| Formula | Case | Functional | Remark | ΔE_rxn (species adsorbed separately) [eV] |
|---|---|---|---|---|
| reaction HI* → H* + I* on Rh(111) precovered with 1.9 (MeCp) per nm² | 1.57 nm² surface supercell | rev-vdW-DF2 | not checked against measurements; a bond is so stretched that an adsorbate may be little more than its pieces; includes a transfer of charge that depends on the cell, and is probably overstated | -1.97 |
| PH3(a) → PH2(a) + H(a) on the Si-terminated (110) face of Mo5Si3 | - | rev-vdW-DF2 | not checked against measurements | -0.96 |
| elementary step Al(acac)(CH3)* → Al(acac)* + CH3* on a Ru(10-11) slab | acac: acetylacetonate | RPBE//rev-vdW-DF2 | this method puts whole depositions too far uphill | 0.36 |
| SiH2I2* dissociation to SiHI2* and H* on the Co/Si-terminated CoSi(100) surface at a preadsorbed CH2CHCH2 coverage of 3.4 nm⁻² | 1.17 nm² surface supercell | rev-vdW-DF2 | not checked against measurements; the layer rearranges into a higher form than its reference, and a lower one may exist; it may split as it lands | -0.13 |